DFT results

When K2AuSb in No. 63 is calculated with r²SCAN+rVV10, the density is 5.00 g/cm³, the energy above competing phases is -38 meV/atom and the cohesive energy is 2.68 eV/atom. When RbAgS3 in No. 15 is calculated with DFT-r2SCAN, the density is 3.53 g/cm³, the energy above competing phases is 48 meV/atom and the cohesive energy is 3.00 eV/atom. We ran DFT-r2SCAN on BaSrMgWO6 in F-43m and found that its density is 6.82 g/cm³, its energy above competing phases is 11 meV/atom and its cohesive energy is 6.06 eV/atom. We ran DFT-r2SCAN on Pd2Se3 in No. 59 and found that its density is 6.00 g/cm³, its energy above competing phases is 10 meV/atom and its cohesive energy is 3.50 eV/atom.